Compound	Space group	Functional	Average electron effective mass [m0]
rhombohedral calcium zinc telluride (CaZnTe2)	R-3m	DFT (PBE)	0.24